Computed values

Q: What does HSE06 (partly with r²SCAN force constants) + T-matrix and Boltzmann transport give for substitutional fluorine on the carbon site in 3C-SiC (F-43m) (q = +2, 1 unpaired spin, defect density 1e20 cm⁻³, RTA at 300 K without phonon-carrier scattering) (remark: the same calculation in r2SCAN missed its lab check on dopants that give free carriers; the defect's scattering is probably a little low; leaves out scattering by the defect's spin or reorientation; may not be converged in the phonon mesh; from a small supercell, whose images affect the defect strongly; rough, as an atom is too loosely held to be harmonic)?
A: The upper cutoff frequency for 50% of the cumulative phonon thermal conductivity is 4.5 THz and the cutoff phonon mean free path for 50% accumulation of κ_lat is 250 nm.

Q: What does r²SCAN + T-matrix and Boltzmann transport give for Mn on Ga's site in beta-Ga2O3 (C2/m) (octahedral Ga site, charge +1, 3 unpaired electrons, no free-carrier scattering, 1e20 defects/cm³, 300 K, relaxation-time approximation) (remark: this method missed its lab check on dopants that give free carriers; the defect's scattering is probably a little low; leaves out scattering by the defect's spin or reorientation)?
A: The upper cutoff frequency for 50% of the cumulative phonon thermal conductivity is 2.2 THz and the cutoff phonon mean free path for 50% accumulation of κ_lat is 84 nm.

Task: estimate the PBEsol (partly with r²SCAN force constants) + T-matrix and Boltzmann transport result for substitutional tungsten on the gallium site in GaSb (300 K, defect conc. 1E20/cm3, q = +1, 2 unpaired e⁻, relaxation-time approx., excl. free-carrier scattering) (remark: the same calculation in r2SCAN missed its lab check on dopants that give free carriers; the defect's scattering is probably a little low; leaves out scattering by the defect's spin or reorientation; the host's gap nearly or wholly closes in this functional).
Answer: upper cutoff frequency for 50% of the cumulative phonon thermal conductivity 0.93 THz and cutoff phonon mean free path for 50% accumulation of κ_lat 320 nm

Q: What does r²SCAN + T-matrix and Boltzmann transport give for substitutional chromium on the gallium site in GaP (300 K, defect conc. 1E20/cm3, q = -1, 4 unpaired e⁻, relaxation-time approx., excl. free-carrier scattering) (remark: this method missed its lab check on dopants that give free carriers; the defect's scattering is probably a little low; leaves out scattering by the defect's spin or reorientation; rough, as its electronic state depends on the k-points)?
A: The upper cutoff frequency for 50% of the cumulative phonon thermal conductivity is 2.9 THz and the cutoff phonon mean free path for 50% accumulation of κ_lat is 63 nm.